Computed values

We ran HSE06 on a nearest-neighbor Mg_Si–P_Si pair in α-quartz SiO₂ (net spin 1 μB at charge -2 and 0 μB at charge -3) (remark: one charge is never the lowest (negative U); the pair isn't bound at some charges; an unsure charge correction; one vibration describes it poorly; such values missed their lab check) and found that its S (q = -2, from the q = -3 geometry) is 59, its effective phonon energy ħΩ in charge state -2, along the -2/-3 configuration coordinate is 46 meV, its S (q = -3, from the q = -2 geometry) is 45, its effective phonon energy ħΩ in charge state -3, along the -2/-3 configuration coordinate is 59 meV and its luminescence band width at 0 K for capture of a hole by the defect with charge -3 is 0.55 eV.

We ran HSE06 on Te_O in ZnO (net spin 0 μB at charge +4 and 1 μB at charge +3, in a metastable form at charge +3) (remark: the same atoms are lower as another defect; a lower electronic state was found; one charge is never the lowest (negative U); an unsure charge correction; one vibration describes it poorly; such values missed their lab check) and found that its S (q = +4, from the q = +3 geometry) is 46, its effective phonon energy ħΩ in charge state +4, along the +4/+3 configuration coordinate is 37 meV, its S (q = +3, from the q = +4 geometry) is 45, its effective phonon energy ħΩ in charge state +3, along the +4/+3 configuration coordinate is 25 meV and its luminescence band width at 0 K for capture of an electron by the defect with charge +4 is 0.34 eV.

When a nearest-neighbor O_C–Hᵢ pair in 4H-SiC (on the quasi-cubic site of C, net spin 1 μB at charge 0 and 0 μB at charge -1, in a metastable form at charge 0) is calculated with HISS (remark: one vibration describes it poorly; from an extrapolated curve; such values missed their lab check), the S (q = -1, from the q = 0 geometry) is 23.

When a nearest-neighbor Hᵢ–Oᵢ pair in monoclinic HfO₂ in P2₁/c (net spin 1 μB at charge -2 and 0 μB at charge -3, in a metastable form at charge -3) is calculated with r²SCAN (remark: one charge is never the lowest (negative U); the pair isn't bound at some charges; one vibration describes it poorly; from an extrapolated curve; such values missed their lab check), the S (q = -3, from the q = -2 geometry) is 100.

When Se_Zn in ZnSe (net spin 0 μB at charge 0 and 1 μB at charge -1) is calculated with DD-r2SCAN (remark: a lower electronic state was found; one vibration describes it poorly; such values missed their lab check), the S (q = 0, from the q = -1 geometry) is 83, the effective phonon energy ħΩ in charge state 0, along the 0/-1 configuration coordinate is 12 meV, the S (q = -1, from the q = 0 geometry) is 100, the effective phonon energy ħΩ in charge state -1, along the 0/-1 configuration coordinate is 10 meV and the luminescence band width at 0 K for capture of a hole by the defect with charge -1 is 0.24 eV.

We ran HISS on O_As in GaAs (net spin 1 μB at charge 0 and 0 μB at charge -1) (remark: one charge is never the lowest (negative U); one vibration describes it poorly; from an extrapolated curve; such values missed their lab check) and found that its S (q = 0, from the q = -1 geometry) is 70.

When S_O in cassiterite (SnO₂) (net spin 0 μB at charge +2 and 1 μB at charge +1, in a metastable form at charge +2) is calculated with HSE06 (remark: one charge is never the lowest (negative U); a lower electronic state was found; one vibration describes it poorly; from an extrapolated curve; such values missed their lab check), the S (q = +1, from the q = +2 geometry) is 89.

We ran DD-r2SCAN on P on Si's site next to interstitial O in beta-Si3N4 in P63/m (net spin 0 μB at charge +1 and 1 μB at charge 0, in a metastable form at charge +1) (remark: it has rearranged away from the named sites; a lower electronic state was found; the pair isn't bound at some charges; one vibration describes it poorly; such values missed their lab check) and found that its S (q = +1, from the q = 0 geometry) is 18, its effective phonon energy ħΩ in charge state +1, along the +1/0 configuration coordinate is 84 meV, its S (q = 0, from the q = +1 geometry) is 100, its effective phonon energy ħΩ in charge state 0, along the +1/0 configuration coordinate is 41 meV and its luminescence band width at 0 K for capture of an electron by the defect with charge +1 is 0.89 eV.

We ran DD-r2SCAN on S_O in ordered Hf₀.₅Zr₀.₅O₂ in Pc (on the O site with 2 Hf + 2 Zr neighbours at a mean 2.19 Å, net spin 1 μB at charge +5 and 0 μB at charge +4, in a metastable form at charge +4) (remark: it has rearranged away from the named sites; one charge is never the lowest (negative U); an unsure charge correction; one vibration describes it poorly; a lower structure may be missing; such values missed their lab check) and found that its S (q = +5, from the q = +4 geometry) is 42, its effective phonon energy ħΩ in charge state +5, along the +5/+4 configuration coordinate is 33 meV, its S (q = +4, from the q = +5 geometry) is 65, its effective phonon energy ħΩ in charge state +4, along the +5/+4 configuration coordinate is 34 meV and its luminescence band width at 0 K for capture of an electron by the defect with charge +5 is 0.46 eV.

When N_O in rhombohedral LaAlO₃ in R3̄c (net spin 0 μB at charge +3 and 1 μB at charge +2, in a metastable form at charge +2) is calculated with r²SCAN (remark: it has rearranged away from the named sites; one charge is never the lowest (negative U); one vibration describes it poorly; from an extrapolated curve; such values missed their lab check), the S (q = +3, from the q = +2 geometry) is 27 and the S (q = +2, from the q = +3 geometry) is 110.

When Se_O in monoclinic ZrO₂ in P2₁/c (on the O site with 4 Zr neighbours at a mean 2.21 Å, net spin 0 μB at charge +6 and 1 μB at charge +5, in a metastable form at charge +6) is calculated with HSE06 (remark: it has rearranged away from the named sites; one charge is never the lowest (negative U); an unsure charge correction; one vibration describes it poorly; such values missed their lab check), the S (q = +6, from the q = +5 geometry) is 75, the effective phonon energy ħΩ in charge state +6, along the +6/+5 configuration coordinate is 23 meV, the S (q = +5, from the q = +6 geometry) is 150 and the effective phonon energy ħΩ in charge state +5, along the +6/+5 configuration coordinate is 19 meV.

We ran DD-r2SCAN on V_Ti in anatase (TiO₂) (net spin 0 μB at charge -2 and 1 μB at charge -3, in a metastable form at charge -2) (remark: one charge is never the lowest (negative U); a lower electronic state was found; one vibration describes it poorly; such values missed their lab check) and found that its S (q = -2, from the q = -3 geometry) is 27, its effective phonon energy ħΩ in charge state -2, along the -2/-3 configuration coordinate is 84 meV and its effective phonon energy ħΩ in charge state -3, along the -2/-3 configuration coordinate is 40 meV.

We ran HISS on V_B in h-BN in P6₃/mmc (net spin 2 μB at charge -1 and 1 μB at charge -2) (remark: one vibration describes it poorly; such values missed their lab check) and found that its S (q = -1, from the q = -2 geometry) is 47, its effective phonon energy ħΩ in charge state -1, along the -1/-2 configuration coordinate is 29 meV, its S (q = -2, from the q = -1 geometry) is 9.6, its effective phonon energy ħΩ in charge state -2, along the -1/-2 configuration coordinate is 82 meV and its luminescence band width at 0 K for capture of a hole by the defect with charge -2 is 0.38 eV.

We ran r²SCAN on N on O's site next to interstitial H in bixbyite In2O3 in Ia-3 (net spin 0 μB at charge +2 and 1 μB at charge +1, in a metastable form at charge +2) (remark: one charge is never the lowest (negative U); one vibration describes it poorly; from an extrapolated curve; such values missed their lab check) and found that its S (q = +2, from the q = +1 geometry) is 23 and its S (q = +1, from the q = +2 geometry) is 79.

We ran HISS on a nearest-neighbor C_O–Hᵢ pair in alpha-Al₂O₃ in R3̄c (net spin 0 μB at charge +3 and 1 μB at charge +2, in a metastable form at charge +2) (remark: it has rearranged away from the named sites; one charge is never the lowest (negative U); one vibration describes it poorly; such values missed their lab check) and found that its S (q = +3, from the q = +2 geometry) is 35, its effective phonon energy ħΩ in charge state +3, along the +3/+2 configuration coordinate is 94 meV, its S (q = +2, from the q = +3 geometry) is 70 and its effective phonon energy ħΩ in charge state +2, along the +3/+2 configuration coordinate is 60 meV.

When a nearest-neighbor As_Si–Siᵢ pair in Si (net spin 1 μB at charge 0 and 0 μB at charge -1) is calculated with DD-r2SCAN (remark: it has rearranged away from the named sites; one vibration describes it poorly; such values missed their lab check), the S (q = 0, from the q = -1 geometry) is 12, the effective phonon energy ħΩ in charge state 0, along the 0/-1 configuration coordinate is 10 meV, the S (q = -1, from the q = 0 geometry) is 12 and the effective phonon energy ħΩ in charge state -1, along the 0/-1 configuration coordinate is 10 meV.

We ran HSE06 on a nearest-neighbor Sc_Ga–Fᵢ pair in GaN (net spin 0 μB at charge +1 and 1 μB at charge 0) (remark: the same atoms are lower as another defect; one charge is never the lowest (negative U); one vibration describes it poorly; from an extrapolated curve; such values missed their lab check) and found that its S (q = +1, from the q = 0 geometry) is 56 and its S (q = 0, from the q = +1 geometry) is 110.

We ran r²SCAN on Ni_Y in cubic Y₂O₃ (on the Y site with 6 O neighbours at a mean 2.28 Å, net spin 2 μB at charge -1 and 1 μB at charge -2, in a metastable form at charge -2) (remark: one vibration describes it poorly; from an extrapolated curve; such values missed their lab check) and found that its S (q = -2, from the q = -1 geometry) is 71.

We ran r²SCAN on Sb_La in hexagonal La₂O₃ (net spin 0 μB at charge +2 and 1 μB at charge +1, in a metastable form at charge +1) (remark: one charge is never the lowest (negative U); one vibration describes it poorly; such values missed their lab check) and found that its S (q = +2, from the q = +1 geometry) is 57, its effective phonon energy ħΩ in charge state +2, along the +2/+1 configuration coordinate is 37 meV and its effective phonon energy ħΩ in charge state +1, along the +2/+1 configuration coordinate is 21 meV.

When V_Cd in CdTe (net spin 0 μB at charge 0 and 1 μB at charge -1) is calculated with DD-r2SCAN (remark: one charge is never the lowest (negative U); one vibration describes it poorly; from an extrapolated curve; such values missed their lab check), the S (q = 0, from the q = -1 geometry) is 64.

We ran HSE06 on As_N in AlN (net spin 1 μB at charge +3 and 2 μB at charge +2) (remark: the spin is unsure; a lower electronic state was found; one vibration describes it poorly; such values missed their lab check) and found that its S (q = +3, from the q = +2 geometry) is 23, its effective phonon energy ħΩ in charge state +3, along the +3/+2 configuration coordinate is 41 meV, its S (q = +2, from the q = +3 geometry) is 55, its effective phonon energy ħΩ in charge state +2, along the +3/+2 configuration coordinate is 46 meV and its luminescence band width at 0 K for capture of an electron by the defect with charge +3 is 0.53 eV.

We ran HISS on V_Te in ZnTe (net spin 1 μB at charge +1 and 0 μB at charge 0) (remark: one charge is never the lowest (negative U); one vibration describes it poorly; from an extrapolated curve; such values missed their lab check) and found that its S (q = +1, from the q = 0 geometry) is 120.